[rev-vdW-DF2] breakdown of CHCHCCHCH already adsorbed on molybdenum (110) into CHCHCCH* and CH* (remark: not checked against measurements): reaction energy (each species adsorbed separately) = -0.70 eV
[DFT-LDA] polar orthorhombic (Pca21) Hf0.5Zr0.5O2 with Ce on 18.8% of the cation sites, stress-free, one quasi-random Hf13Zr13Ce6O64 cell, single domain, axis 1 the long one and 3 along the polarization as counted from fluorite (remark: not checked against measurements): piezoelectric constant e33 = -1.37 C/m², piezoelectric constant e31 = -0.44 C/m², piezoelectric constant e32 = -1.14 C/m², piezoelectric constant e15 = 0.01 C/m², piezoelectric constant e24 = 0.79 C/m²
[r2SCAN-D4//ωB97X-D3(BJ)] the gas-phase dissociative electron attachment e⁻ + CF3CH2OCF2CHF2 → CHF2CF2OCH2⁻ + CF3, parent molecule: 1,1,2,2-tetrafluoroethyl 2,2,2-trifluoroethyl ether (remark: not checked against measurements): thermochemical threshold energy at 0 K = 2.84 eV
[HSE] monoclinic hafnium oxide (space group #14), Co interstitial, total spin moment of 0 μB in the -1 charge state and 1 μB in the -2 charge state (remark: a lower electronic state was found; one charge is never the lowest (negative U); other motions may carry the capture; the carrier changes its orbital on the way; one vibration describes it poorly; the host also self-traps holes; from an extrapolated curve; such barriers missed their lab check, and real ones can be far lower): Marcus capture barrier (hole capture at charge -2) = 0.68 eV
[rev-vdW-DF2] breakdown of CHCOH already adsorbed on nickel (111) into COH* and CH*: C-C distance in the transition state (breaking bond) = 1.87 Å, magnitude of the transition state's imaginary frequency (rigid slab) = 505 cm-1, net Bader charge on the adsorbate in the transition state = -0.56 e, zero-point correction to the forward barrier = -0.06 eV
[PBEsol with a finer k-mesh on r2SCAN+rVV10 geometries] a shorted capacitor of wurtzite Al0.86Sc0.14N (0001) between Ru(0001) electrodes, 8 cation planes thick, ordered alloy with zigzag chains of the rarer cation, hcp Ru strained to fit the film, abrupt single-domain model (remark: the same calculation in HSE06 missed its lab check): electron barrier (interface that the polarization points away from) = 1.60 eV, electron barrier (interface that the polarization points toward) = 1.92 eV, hole barrier (interface that the polarization points away from) = 1.78 eV, hole barrier (interface that the polarization points toward) = 1.47 eV
[HSE] β-Si3N4 (space group P63/m), vacancy of Si, net spin 2 μB at charge 0 and 1 μB at charge -1: mass-weighted displacement ΔQ between the charge states (0/-1) = 1.01 amu^½ Å, largest displacement of an atom between the charge states (0/-1) = 0.10 Å
[r²SCAN] N vacancy near the interface of SiO2 on the polar faces of GaN, GaN side of interface 2, the N-face (000-1) of GaN facing SiO2, 5.9 Å in, 4 Ga neighbours (remark: one site in one model; the same calculation in HSE06 missed its lab check): effective correlation energy U (charge +1) = 2.48 eV, effective correlation energy U (charge 0) = 0.16 eV
[HISS] m-zirconia, Co dopant on a Zr site, total spin moment of 4 μB in the +1 charge state and 5 μB in the 0 charge state (remark: the same atoms are lower as another defect; the spin is unsure; the host also self-traps holes; such barriers missed their lab check, and real ones can be far lower): classical capture barrier from the configuration-coordinate curves (hole capture at charge 0) = 0.01 eV, Marcus capture barrier (hole capture at charge 0) = 0.03 eV
[B3LYP-D4/C-PCM] the first transition state in the aqueous cleavage of the Si-O bond of Si(NH2)2(OH)-OSiH3 (a cluster model of silicon oxynitride) by acid hydrolysis with H3O⁺, 3 further explicit waters, etchant at 1 mol/L, associative path; at this point: Si-O forms: Si-O distance (bond to the leaving group) = 1.622 Å, magnitude of the imaginary frequency = 131 cm-1, Si-O distance (forming bond) = 2.294 Å, angle between the forming bond and the bond to the leaving group = 86 degrees
[rev-vdW-DF2] decomposition of adsorbed Al(N(CH3)2)2Cl to adsorbed Al(N(CH3)2)2 and adsorbed Cl on γ-TiAl(110) with Al termination (remark: this method missed its lab check): activation barrier from the adsorbed reactant = 0.40 eV, energy of the transition state relative to the gas-phase reactant = -2.44 eV
[RPBE on r2SCAN geometries] TiN (titanium nitride) (space group #225), γ-line for a rigid shift of 1/2[110] on the (001) plane (remark: not checked against measurements): unstable stacking fault energy (relaxed only along the normal) = 2074 mJ/m²
[ωB97M-V without VV10//ωB97X-D3(BJ)] gaseous InMe(OSiMe3), name: methyl(trimethylsiloxo)indium: dipole moment = 2.05 D
[HSE06 on r2SCAN geometries] low-density amorphous InGaZnO4 (5.53 g/cm³), Ga atom (bonded to 4 O; 3.66 Å from the defect) at interstitial H (charge -1; as a hydroxyl; nearest metals In at 2.6 Å, Ga at 2.6 Å, Ga at 3.1 Å, In at 3.3 Å and Ga at 3.4 Å) (remark: such values missed their lab check; a learned potential made the glass; metals trap two of the electrons, and in HSE06 such forms are almost never as stable as charge +1): quadrupole coupling C_Q of ⁷¹Ga = -12.7 MHz
[r2SCAN-D4/SMD//B3LYP-D4] the aqueous cleavage of the Si-N bond of SiF3-N(SiH3)2 (a cluster model of silicon nitride) by H3PO4 with H3O⁺, 3 further explicit waters, etchant at 1 mol/L, its parts already together, associative path (remark: this method missed its lab check; the change with temperature is unreliable; ωB97M-V's Si-N barriers are far below those from measured etch rates): log10 of the Eyring rate per bond in s⁻¹ (80 °C, 1 mol/L of preassociated etchant) = 6.3, log10 of the Eyring rate per bond in s⁻¹ (160 °C, 1 mol/L of preassociated etchant) = 5.6
[harmonic transition-state theory on rev-vdW-DF2] CH2NHC(a) → CHNHC(a) + H(a) on the Ir(111) facet (remark: this method missed its lab check on barriers): log10 of the forward rate constant in s⁻¹ (200 °C) = 6.7, log10 of the forward rate constant in s⁻¹ (300 °C) = 7.9, log10 of the forward rate constant in s⁻¹ (400 °C) = 8.7, log10 of the backward rate constant in s⁻¹ (300 °C, per site at unit coverages) = 7.4
[r2SCAN+rVV10] HfO2 in the polar orthorhombic Pca2_1 structure with La replacing 12.5% and Ti replacing 6.25% of the cations, charge-balanced by vacancies on 3.12% of the O sites, zero stress, single Hf26La4Ti2O62 SQS, homogeneous polarization switching via Pbcm, O ions crossing the cation planes (remark: the polar phase is strongly distorted; includes an atom's hop to another site): mean travel of the anions relative to the cations = 0.887 Å, effective charge of an anion over its travel = -2.02 e
[r2SCAN+rVV10] non-crystalline SiOCN with 11 atom % H (represented by Si40O40N18C10H14), one He atom, at one cell's bottleneck, in a ring of 11 Si, 2 C, 2 N and 7 O atoms, centred 2.25 Å from the nearest atom of the undisturbed glass, closest contact He to H 2.28 Å, at the transition state (remark: the glass is a bond-switching model): Bader charge of He = -0.01 e, largest displacement of an atom of the glass = 0.03 Å, strain energy of the glass = 0.00 eV
[LAK on r2SCAN geometries] amorphous ternary oxide containing indium and zinc in a mole ratio of 1 to 2, O vacancy (charge +1; the missing O was bonded to 2 In and 2 Zn; nearest metals In at 1.7 Å, Zn at 2.2 Å, Zn at 2.5 Å, In at 2.6 Å and Zn at 2.9 Å) (remark: not checked against measurements; a learned potential made the glass; it may ionize in a larger cell; this form is never the stable one in HSE06): standard deviation of the whole ESR pattern from In, Ga and H hyperfine splittings = 282.0 mT, standard deviation of the whole ESR pattern from In, Ga and H hyperfine splittings (without the nucleus that adds most) = 7.3 mT, participation ratio of the spin (as a share of a cell of about 160 atoms) = 0.053
[PBE0-D3(BJ)] gaseous Hf(MeCp)2Me(OMe): dipole moment = 2.04 D, HOMO energy = -6.29 eV, computed HOMO-LUMO gap = 6.01 eV, zero-point energy = 790.4 kJ/mol, standard entropy at 298 K = 582 J/(mol K), harmonic wavenumber of the strongest infrared band = 1224 cm-1
[harmonic transition-state theory on optB88-vdW//rev-vdW-DF2] adsorbed H2O + adsorbed Cl → adsorbed HCl + adsorbed OH on Si-terminated CoSi2(111) (remark: the same calculation in rev-vdW-DF2 missed its lab check on barriers; no saddle was found on the path): log10 of the backward rate constant in s⁻¹ (300 °C, per site at unit coverages) = 13.1
[r2SCAN+rVV10] otherwise clean 2×1 surface of fully strained Si0.5Ge0.5(001) on Si, in-plane strain −2.0%, reaction SiH2CH3* → SiH(CH3)* + H* (decomposition of an adsorbed fragment; the group's H moves to a surface Si atom that is three or more bonds from its site, and its Si atom bonds to a surface Ge atom that is two bonds from its site) at the two atoms of one dimer (Si-SiH2CH3 and Si-H), cell cross-section 2.36 nm² parallel to the surface (remark: a state with two lone dangling bonds may have a lower, spin-polarized form; one random arrangement of the alloy): zero-point correction to the reaction energy = 0.00 eV
[HSE06 (relaxed in HSE06)] F_i in a-In-Ga-Zn-O (In:Ga:Zn = 2:2:1), mean over sites, Fermi level at the conduction band minimum, against ½F2 (remark: a learned potential made the glass; not checked against measurements): formation energy (charge -1) = -3.23 eV
[transition-state theory on r2SCAN+rVV10] wurtzite CoO(0001) with 5.7 bridging OH per nm² (a model of native cobalt oxide), reaction C2H3O2* + H2 → AcOH + H* at a full inhibitor layer of acetic acid (bound by AcOH + OH* → C2H3O2* + H2O; 5.7 per nm²), in-plane cell area 1.40 nm², pressure of the gas 10 Pa (remark: this method missed its lab check on layers' densities and losses): Arrhenius activation energy of desorption of the gaseous product (250 °C) = 1.44 eV, log10 of the prefactor of desorption of the gaseous product in s⁻¹ (250 °C) = 17.4, log10 of the rate constant of desorption of the gaseous product in s⁻¹ (250 °C) = 3.6
[ωB97M-V/SMD//B3LYP-D4 with no outer waters] aqueous [Al(NH2OH)(H2O)5]³⁺, octahedral, singlet, ligand bound by 1 O on N, protonated at amine N; ligand, in any protonation state: hydroxylamine: HOMO energy = -11.540 eV, LUMO energy (may be a diffuse state) = 0.208 eV, continuum solvation energy = -1889.5 kJ/mol, dipole moment (about the center of mass) = 2.62 D
[DD-PBE0 on HSE06 geometries] HfZrO4 (HZO) (space group #7), La dopant on a Hf site, polar orthorhombic phase, Hf and Zr in alternate (001) planes, charge +1, spin 1, about C1 symmetry, nucleus: Zr with 7 O at 2.03 to 2.28 Å, 7.62 Å from the atom with the most spin (remark: a lower, rearranged state exists; the defect's images may have set the spin's place): quadrupole coupling eQVzz/h of ⁹¹Zr = 23.9 MHz, net spin on the atom (in its Voronoi cell) = 0.008 electrons
[HSE06 + Boltzmann transport with a constant mean free path] Zr2Al4C5 (space group #166), r²SCAN geometry (remark: the same calculation in r2SCAN missed its lab check; so anisotropic that a polycrystal's value can lie far from the mean): ordinary weak-field Hall coefficient at 295 K (negative if electron-like) (field along a) = 19.3 ×10⁻¹⁰ m³/C, ordinary weak-field Hall coefficient at 295 K (negative if electron-like) (field along c) = -7.87 ×10⁻¹⁰ m³/C, ordinary weak-field Hall coefficient at 295 K (negative if electron-like) (averaged over directions) = 10.3 ×10⁻¹⁰ m³/C
[optB88-vdW//rev-vdW-DF2] HCl* on Si-terminated t-WSi2(112) (remark: the same calculation in rev-vdW-DF2 missed its lab check on binding energies): harmonic free energy of adsorption at 10 Pa (200 °C) = 0.66 eV, harmonic free energy of adsorption at 10 Pa (300 °C) = 0.86 eV, harmonic free energy of adsorption at 10 Pa (400 °C) = 1.05 eV
[PBEsol on rescaled r2SCAN geometries] WC (tungsten carbide) (space group #187), self-supporting film (orientation (0001), thickness 0.99 nm), atomic layers: 7, termination: W on both faces (remark: this method missed its lab check on elements' work functions): work function = 4.99 eV
[ωB97M-V//ωB97X-D3(BJ)] the gas-phase dissociative electron attachment e⁻ + SiMe2Ph → SiMe2⁻ + Ph (remark: not checked against measurements): thermochemical threshold energy at 0 K = 2.76 eV
[r2SCAN+rVV10] planar-constrained hexagonal h-GaN with 16.7% of the cations replaced by Gd, +3% biaxial strain relative to the wurtzite phase's (0001) plane, one Ga40Gd8N48 SQS cell (remark: the same calculation in HSE06 missed its lab check; 4f levels left out): computed band gap (counting any defect levels) = 1.6 eV
[r²SCAN] 3C-silicon carbide, Nb dopant on a C site, charge state +1, Nb relaxed off-center: distance from Nb to Si (the 3 nearest Si among the neighbors of Nb and of its starting site) = 2.29 Å, stretching force constant between Nb and Si (the 3 nearest Si among the neighbors of Nb and of its starting site) = 17.8 eV/Å², distance from Nb to C (the 3 nearest C among the neighbors of Nb and of its starting site) = 2.38 Å, stretching force constant between Nb and C (the 3 nearest C among the neighbors of Nb and of its starting site) = 5.3 eV/Å², distance from Nb to Si (the 4th nearest Si among the neighbors of Nb and of its starting site) = 2.70 Å, stretching force constant between Nb and Si (the 4th nearest Si among the neighbors of Nb and of its starting site) = 5.1 eV/Å²